compound  space group  functional  result  lab value
Sr2ZnN2  I4/mmm  r2SCAN+rVV10  ΔH_f -0.8 eV atom⁻¹  -
Ba3NiSb2O9  P63/mmc  r2SCAN  volumetric mass density 6.68 g cm⁻³; energy relative to the most stable decomposition products -27 meV atom⁻¹; cohesive energy per atom 5.02 eV atom⁻¹  Ba3NiSb2O9 (hexagonal elpasolite, P63mc): density = 6.64 g/cm³
Al1 Ge5 Mn6 Sc1  P-6m2  r2SCAN  atomic volume 14 A^3/atom  -
Cu2 Ga1 Y3  P-3m1  r2SCAN  volumetric mass density 5.95 g cm⁻³; energy relative to the most stable decomposition products 42 meV atom⁻¹; cohesive energy per atom 4.21 eV atom⁻¹; total density of states (TDOS) at E_F 0.54 per eV per atom  -